First-principles data

crystal & space group & system & theory & formation enthalpy [eV] \\
\hline
Sr2NiGe & R3m & neutral Sr vacancy (site 1 of 2), 28-atom cell, from the pure elements & r2SCAN & 2.28 \\